Simulation summary

r2SCAN meta-GGA run on wurtzite AlN (P63mc), vanadium (V, which isn't a vacancy) on Al's site finished: number of unpaired electrons per defect of charge +2 = 0.0, number of unpaired electrons per defect of charge +1 = 1, number of unpaired electrons per defect of charge 0 = 2, number of unpaired electrons per defect of charge -1 = 3, V local moment for q = +1 (PAW sphere) = 0.96 μB, V local moment for q = 0 (PAW sphere) = 1.80 μB
r²SCAN+rVV10//rev-vdW-DF2 run on the reaction HCOO* → CO2* + H* on Ir(111) (remark: not checked against measurements) finished: reaction energy for separately adsorbed reactants and products = 0.31 eV
DFT-LDA run on wurtzite GaN with 25% Dy on the cation sublattice, unstressed, disorder represented by a single Ga36Dy12N48 quasirandom cell (remark: the same calculation in r2SCAN+rVV10 missed its lab check) finished: high-frequency dielectric constant perpendicular to the c axis = 6.37, ε_∞ parallel to c = 6.45
scalar-relativistic r²SCAN run on free pair of neutral helium and selenium atoms, lowest-lying state found, central collision (b = 0), energy in the centre-of-mass frame (remark: not checked against measurements) finished: r_min at 1 eV = 1.911 Å, r_min at 3 eV = 1.350 Å, r_min at 10 eV = 1.037 Å, r_min at 30 eV = 0.818 Å, r_min at 100 eV = 0.592 Å, r_min at 300 eV = 0.3943 Å
HSE06 on r²SCAN geometries run on an extra Li atom in organosilicate glass (SiCOH) with one methyl group to three Si, Fermi level at mid-gap (remark: not checked against measurements; the glass is a bond-switching model) finished: thermodynamically stable charge state = 1 e
r²SCAN + T-matrix and Boltzmann transport run on diamond cubic Si (Fd-3m), interstitial C, charge +1, 1 unpaired electron, no free-carrier scattering, 1e20 defects/cm³ (remark: this method missed its lab check on dopants that give free carriers; leaves out scattering by the defect's spin or reorientation) finished: drop in κ_lat at T = 300 K = 52 %, excess thermal resistivity at 300 K = 6.7 m K/kW
r²SCAN ΔSCF on r²SCAN+rVV10 geometries run on a-Al2O3 functionalized with OH at 7.2 groups/nm², Ti atom (bonded to 4 Br, and to 2 O of the surface) of intact adsorbed TiBr4, areal coverage of 0.90 per square nanometer (remark: its lab check passed, but had no case like this; one small patch, and a learned potential made the glass; the surface is metastable, as it has a lower form; partly dissociated, with a bond stretched by over 18%; its calibration, in a metal, may not carry over; a bond of the surface opens; less sure, as electrons probably drifted into a level that the hole pulls down; less sure for a transition metal in a compound) finished: Ti 2p3/2 core ionization energy (relative to the vacuum level of the surface with no adsorbate, calibrated using one experimental peak) = 462.63 eV
CCSD(T)//ωB97X-D3(BJ) run on gas-phase dissociative electron attachment e⁻ + AsH2(OMe) → AsH(OMe)⁻ + H (remark: not checked against measurements) finished: thermodynamic threshold (T = 0 K) = 1.93 eV
r²SCAN+rVV10 run on Hf(NEtMe)4 adsorbed on a free monolayer of MoS2, coverage 0.72 per nm², intact finished: surface preparation energy (distortion to the adsorption geometry) = 0.00 eV, ΔE_def of the adsorbate = 0.06 eV, interaction term of the adsorption energy, with adsorbate and surface in their deformed geometries = -0.91 eV, non-local van der Waals contribution to the adsorption energy = -0.73 eV
optB88-vdW//r²SCAN+rVV10 run on bare Ru(0001), reaction C5HF6O2* + H2O → Hhfac + OH* at a full inhibitor layer of hexafluoroacetylacetone (enol) (bound by Hhfac → C5HO2F6* + ½ H2; 2.5 per nm²), 1.57 nm² cell (remark: r2SCAN+rVV10 missed its lab check on layers' densities and losses) finished: transition-state energy relative to the separated reactants = -0.02 eV, ΔE_r for forming the adsorbed products from the non-interacting reactants = -0.02 eV, net reaction energy with reactants and products at infinite separation = 1.14 eV, ΔE_des (gaseous product) = 1.16 eV
optB88-vdW//rev-vdW-DF2 run on SiCl2F* → SiCl2* + F* on Ni/Si-terminated NiSi(111) (remark: not checked against measurements) finished: reaction energy for separately adsorbed reactants and products = -0.42 eV
harmonic transition-state theory on RPBE//rev-vdW-DF2 run on CH2CHCHCH2(ads) → CH2CHCHCH(ads) + H(ads) on the Rh(111) surface finished: log₁₀ of the forward rate constant k_f (s⁻¹) at 200 °C = 7.2, log₁₀ of the forward rate constant k_f (s⁻¹) at 300 °C = 8.1, log₁₀ of the forward rate constant k_f (s⁻¹) at 400 °C = 8.8, log10 k_b (s⁻¹ per site, unit coverages) at 300 °C = 7.7, log₁₀ of the surface reaction probability per collision from the gas phase at 300 °C = -1.6
DLPNO-CCSD(T)/CBS//B3LYP-D4 plus ωB97M-V/SMD solvation run on the aqueous cleavage of the Si-Si bond of SiH2(OH)-SiH2CH3 (a cluster model of carbon-doped silicon) by HF, 3 further explicit waters, etchant at 1 mol/L, associative path (remark: this method missed its lab check; the change with temperature is unreliable) finished: log10 of the Eyring rate constant per bond (s⁻¹) at 80 °C and 1 M etchant = -5.5
LAK on r²SCAN geometries run on melt-quenched amorphous InGaZnO4 (quench rate 3 K/ps), O atom (bonded to 3 Ga; 3.20 Å from the defect) at an O vacancy (charge 0; the missing O was bonded to 2 In and 1 Zn; nearest metals In at 1.8 Å, In at 1.9 Å, Zn at 2.0 Å, Ga at 3.0 Å and Zn at 3.4 Å) (remark: such values missed their lab check; a learned potential made the glass) finished: oxygen-17 quadrupolar coupling C_Q = 5.68 MHz
ωB97M-V//ωB97X-D3(BJ) run on gaseous NiOCl, name: chlorooxonickel (remark: not checked against measurements; spin-contaminated) finished: vertical IE = 11.25 eV
HSE06 hybrid DFT run on O vacancy close to the interface between Al2O3 and 4H-SiC(0001), 0.5 Å into the amorphous Al2O3 from interface 2, the C face, (000-1), of 4H-SiC against Al2O3, at a site bonded to 1 Al + 1 C, Fermi level at the VBM of 4H-SiC, against O2 molecules (remark: one site in one model; includes a wider rearrangement of the stack; the carrier is trapped on other atoms nearby; not converged with the cell's size; not checked against measurements) finished: formation energy of the defect with charge q = -1 = 4.45 eV
r2SCAN meta-GGA run on copper (Fm-3m), (110) biaxial tension, equal in-plane strains, zero out-of-plane normal stress (remark: not checked against measurements; in r2SCAN an instability sets in before the peak) finished: biaxial σ_ideal (true stress, first peak) = 24.8 GPa, engineering strain at the ideal biaxial strength = 22 %, theoretical strength as a fraction of the biaxial elastic modulus = 0.088
transition-state theory on r²SCAN+rVV10 run on α-cristobalite SiO2(101) with 4.9 single silanols per nm², reaction O-MoCl4* + H2O → O-MoCl3(OH)* + HCl (co-reactant's ligand exchange; following O-H* + MoCl5 → O-MoCl4* + HCl; the grafted Mo is bonded to one O of the surface), 1.63 nm² cell (remark: this method missed its lab check on barriers; a lower path may exist; the products lie above the transition state) finished: decadic logarithm of the rate per available site in 1/s, from the gas phase over the barrier, at 1 Torr and 200 °C = 2.7, decadic logarithm of the rate per available site in 1/s, from the gas phase over the barrier, at 1 Torr and 300 °C = 2.4, decadic logarithm of the rate per available site in 1/s, from the gas phase over the barrier, at 1 Torr and 400 °C = 2.2, log₁₀ of the first-order rate constant for reaction from the adsorbed state, in s⁻¹, at 100 °C = 0.5, log₁₀ of the first-order rate constant for reaction from the adsorbed state, in s⁻¹, at 200 °C = 3.0, log₁₀ of the first-order rate constant for reaction from the adsorbed state, in s⁻¹, at 300 °C = 4.6
ωB97X-D3(BJ) run on pre-reaction adduct of HfCl4 with the NHSiH2NHSiH2 ring en route to Hf(NHSiH2NHSiH2Cl)Cl3 in the gas phase, singlet; second reactant: a molecular model of a silazane ring of two Si; surface modeled: silicon nitride finished: scissile Hf–Cl bond distance = 2.35 Å, Mayer bond order (MBO) of the Hf–Cl bond cleaved during the reaction = 1.05, scissile Si–N bond distance = 1.80 Å, Mayer bond order (MBO) of the Si–N bond cleaved during the reaction = 0.88, Hf–N separation for the bond created by the reaction = 2.33 Å, Hf-N MBO (bond formed on reaction) = 0.42
PBEsol ΔSCF on r²SCAN+rVV10 geometries run on bare monoclinic HfO2(001), surface Hf atom (bonded to 5 O, and to 2 F of the adsorbate; 1.2 Å below the adsorbate-free surface's top heavy atom) beside reacted WF6 (split into F5OW (with O from the slab, on Hf) and F (on Hf)), coverage 0.95 per nm² (remark: its lab check passed, but had no case like this; the surface is metastable, as it has a lower form; other products may be lower; less sure for a transition metal in a compound) finished: ΔBE(Hf 4f7/2) vs. the substrate peak = 0.48 eV
transition-state theory on r²SCAN+rVV10 run on bare W(110), reaction Hf(OtBu)4 → Hf(OtBu)3* + OtBu* (Hf(OtBu)4 = tetrakis(tert-butoxo)hafnium) at a full inhibitor layer of acetic acid (bound by AcOH → C2H3O2* + ½ H2; 7.4 per nm²), less one molecule per cell,, 1.48 nm² cell, gas at 10 Pa (remark: not checked against measurements; from a constrained structure, not a true saddle; the final products' energy is unknown; the inhibitors move aside, over an unknown barrier; with estimated vibrations) finished: log10(net TOF / s⁻¹) at 150 °C, without competing reactions = -63.3, log10(net TOF / s⁻¹) at 250 °C, without competing reactions = -52.6, log10(net TOF / s⁻¹) at 350 °C, without competing reactions = -45.3
optB88-vdW//rev-vdW-DF2 run on (CH3)3CNH on the Hf/N-terminated (100) surface of HfN (remark: the same calculation in rev-vdW-DF2 missed its lab check; the program warned about an electronic state) finished: formation energy E_f with respect to gaseous CH4, NH3 and H2 = 1.07 eV
r²SCAN-D4/SMD//B3LYP-D4 run on aqueous cleavage of the Ti-N bond of Ti(OH)3-NHTi(OH)3 (a cluster model of the oxidised surface of a nitride of Ti) by acetic acid, 3 extra explicit H2O, [etchant] = 1 M, incoming ligand coordinates to the metal first (remark: this method missed its lab check; includes the metal's uptake of water; the metal may hold too few waters; forms with a further bridge, which can be much lower, were left out) finished: G_rel of the reactant complex (RC) at 25 °C, with the infinitely separated reactants set to zero = -27.9 kJ/mol, free energy of the Ti–O bond-forming transition state TS1 relative to the isolated reactants at 25 °C = -9.7 kJ/mol, ΔG(separated reactants → intermediate) at 25 °C, with the bond still intact and a new ligand other than water on the metal = -28.4 kJ/mol, ΔG‡(TS2) with respect to the separated reactants for Ti–N bond scission at 25 °C = -14.2 kJ/mol, free energy of the product complex with respect to the isolated reactants at 25 °C = -84.8 kJ/mol
PBE0-D3(BJ) run on gaseous In(OEt) finished: r(In-O) between the central atom and the ligand = 2.012 Å, IAO charge on the central In = 0.50 e, q(In) of the central atom from Bader analysis = 0.70 e
r2SCAN meta-GGA run on K atom inserted into amorphous In2O3, charge +1 e, most stable site in each amorphous cell, cell-averaged (remark: a learned potential made the glass) finished: atoms-in-molecules (AIM) charge on K = 0.79 e, total magnetisation = 0 μB
RPBE + Boltzmann transport run on Ru2Si (Pnma) (remark: the same calculation in r2SCAN missed its lab check; the mean free path is too short for Boltzmann transport to be reliable) finished: phonon-limited electrical resistivity along a at 673 K = 147 μΩ·cm, ρ_ph along the b axis at 673 K = 70.2 μΩ·cm, ρ_ph along the c axis at 673 K = 129 μΩ·cm, directionally averaged electron-phonon resistivity at 673 K = 104 μΩ·cm
PBE0-D3(BJ) run on gas-phase reaction Zr(CH3O)(MeCp)2(CH3) → Zr(HCHO)(MeCp)2 + CH4 finished: imaginary frequency of the transition state (magnitude) = 1178 cm⁻¹, length of the breaking C-H bond in the transition state = 1.585 Å, length of the breaking Zr-C bond in the transition state = 2.506 Å, transition-state C–H distance for the bond being formed = 1.394 Å
PBE0-D3(BJ) on r²SCAN+rVV10 geometries run on hydrogenated amorphous carbon (a-C:H, 36 at.% H, C96H54 cell), one NO molecule (remark: not checked against measurements; the glass is a bond-switching model; the search can miss sites where the gas takes an electron or reacts) finished: E_sol (most stable site, vs. free gas, < 0 if bound, median of 5 cells) = -0.26 eV
RPBE//rev-vdW-DF2 run on SiBrI on a C54 TiSi2(131) surface terminated by both Si and Ti atoms (indexed with a < b < c) (remark: the same calculation in rev-vdW-DF2 missed its lab check; a bond is so stretched that an adsorbate may be little more than its pieces; some starts fell apart, so it may be short-lived) finished: formation energy w.r.t. HBr(g) + SiH4(g) + HI(g) + H2(g) = -2.86 eV
rev-vdW-DF2 run on the reaction Ti(CH3)2* + H* → Ti(CH3)* + CH4* on Al-terminated Al3Ti(110) (remark: this method missed its lab check; the saddle is only one stage's, and another may be higher; a lower minimum lies just before the saddle; DFT didn't follow the whole path) finished: reaction barrier referenced to the separately adsorbed reactants = 0.76 eV
r2SCAN meta-GGA run on monoclinic zirconia, Rh at the Zr position, most favourable atomic arrangement for each defect charge (remark: not checked against measurements) finished: relaxation volume of the defect with charge 0 = -1.0 Å^3
r2SCAN meta-GGA run on interstitial H in amorphous In-Ga-Zn-O with an In:Ga:Zn atomic ratio of 3:2:1, N = 174 atoms, sample 2, E_F − E_CBM = 0, with respect to ½H2 (remark: a learned potential made the glass; not checked against measurements) finished: lowest defect formation energy over all sites, charge state +1 = -1.29 eV, formation energy at the energetically preferred site for net charge -1, taking only the hydride form for the -1 state = 0.71 eV